We ran r2SCAN+rVV10 on BaLaAgS3 (space group No. 62) and found that its b-axis electron effective mass is 0.54 m₀, its effective mass of electrons along the crystallographic c axis is 1.1 m₀ and its m_e* along a is 1.2 m₀.

When CoPO4·H2O (space group No. 15) is calculated with r2SCAN+U, the conduction-band effective mass at 10° from the a axis is 9.7 m₀ and the b-axis electron effective mass is 19 m₀.

When SrCaCu2H6 (space group No. 15) is calculated with r2SCAN meta-GGA, the m_e* at 3° from c is 0.22 m₀, the b-axis electron effective mass is 0.48 m₀ and the conduction-band effective mass 3° off the bc-plane normal is 0.85 m₀.

We ran r2SCAN meta-GGA on BaPtPuO6 (space group P-31c) and found that its m_e* (∥ ab) is 20 m₀.

We ran r2SCAN+rVV10 on RbKPb2Cl6 (space group Amm2) and found that its m_e* along a is 0.19 m₀, its effective mass of electrons along the crystallographic c axis is 1.4 m₀ and its b-axis electron effective mass is 1.5 m₀.

We ran r2SCAN meta-GGA on K2LiPdF6 (space group No. 139) and found that its m_e* (∥ ab) is 3.1 m₀ and its effective mass of electrons along the crystallographic c axis is 5.3 m₀.

When Rb2CuTaS4 (space group Fddd) is calculated with r2SCAN+rVV10, the m_e* along a is 1.2 m₀, the b-axis electron effective mass is 3.8 m₀ and the effective mass of electrons along the crystallographic c axis is 17 m₀.

When KCaI2Br (space group No. 11) is calculated with r2SCAN+rVV10, the b-axis electron effective mass is 0.39 m₀, the m_e* at 2° from c is 0.84 m₀ and the conduction-band effective mass 2° off the bc-plane normal is 6.7 m₀.

When Nd6Si4S17 (space group No. 2) is calculated with r2SCAN meta-GGA, the electron effective mass along a direction 14° from the reciprocal axis c* is 3.1 m₀, the electron effective mass at 23° from [1−10] is 4.4 m₀ and the electron effective mass at 17° from [110] is 7.8 m₀.

We ran r2SCAN meta-GGA on Fr3PbHg2F9 (space group No. 164) and found that its m_e* (∥ ab) is 0.48 m₀ and its effective mass of electrons along the crystallographic c axis is 0.44 m₀.

When RaZnAsF (space group No. 129) is calculated with r2SCAN meta-GGA, the m_e* (∥ ab) is 0.16 m₀ and the effective mass of electrons along the crystallographic c axis is 5.8 m₀.

We ran r2SCAN meta-GGA on Sr2(AsO4)Br (space group No. 57) and found that its m_e* along a is 0.42 m₀, its effective mass of electrons along the crystallographic c axis is 0.42 m₀ and its b-axis electron effective mass is 0.45 m₀.

When BaAg2MnBr8 (space group No. 2) is calculated with r2SCAN+U+rVV10, the electron effective mass at 23° from [101] is 0.74 m₀, the effective electron mass at 8° to the b* axis is 7.5 m₀ and the electron effective mass at 2° from [10−1] is 16 m₀.

When C13H14O7 (space group No. 15) is calculated with r2SCAN+rVV10, the conduction-band effective mass normal to the (001) plane is 2.2 m₀, the m_e* along a is 13 m₀ and the b-axis electron effective mass is 37 m₀.

When KPbBiCl6 (space group P-31c) is calculated with r2SCAN+rVV10, the m_e* (∥ ab) is 0.68 m₀ and the effective mass of electrons along the crystallographic c axis is 2.0 m₀.

When NH4B3O5 (space group No. 15) is calculated with r2SCAN meta-GGA, the electron effective mass at 6° from [101] is 0.54 m₀, the b-axis electron effective mass is 0.65 m₀ and the electron effective mass at 3° from [10−1] is 0.73 m₀.

We ran r2SCAN meta-GGA on K2CaP2O7 (space group No. 14) and found that its electron effective mass along a direction 4° from the reciprocal axis c* is 0.52 m₀, its b-axis electron effective mass is 0.56 m₀ and its conduction-band effective mass at 4° from the a axis is 0.58 m₀.

When AgTeO4 (space group No. 2) is calculated with r2SCAN meta-GGA, the m_e* at 18° from c is 2.0 m₀, the conduction-band effective mass 29° off the bc-plane normal is 4.2 m₀ and the electron effective mass at 18° from [110] is 9.8 m₀.

We ran r2SCAN meta-GGA on Li2PbGeS4 (space group No. 121) and found that its m_e* (∥ ab) is 0.44 m₀ and its effective mass of electrons along the crystallographic c axis is 0.54 m₀.

We ran r2SCAN+rVV10 on Ca(OH)Cl·4H2O (space group No. 2) and found that its electron effective mass at 20° from [101] is 0.47 m₀, its electron effective mass at 6° from [10−1] is 0.50 m₀ and its effective electron mass at 7° to the b* axis is 0.58 m₀.

When AgZrTeO6 (space group No. 15) is calculated with r2SCAN meta-GGA, the electron effective mass at 17° from [101] is 1.3 m₀, the b-axis electron effective mass is 2.6 m₀ and the electron effective mass at 16° from [10−1] is 11 m₀.

When AlRhNpO6 (space group No. 102) is calculated with r2SCAN meta-GGA, the m_e* (∥ ab) is 4.8 m₀ and the effective mass of electrons along the crystallographic c axis is 5.0 m₀.

We ran r2SCAN+rVV10 on KIrCl6 (space group No. 15) and found that its m_e* at 20° from c is 8.4 m₀, its b-axis electron effective mass is 9.9 m₀ and its conduction-band effective mass 20° off the bc-plane normal is 12 m₀.

When AgI2 (space group No. 2) is calculated with r2SCAN+rVV10, the electron effective mass at 31° from [111] is 0.13 m₀, the electron effective mass at 25° from [1−10] is 5.8 m₀ and the electron effective mass at 8° from [10−1] is 8.2 m₀.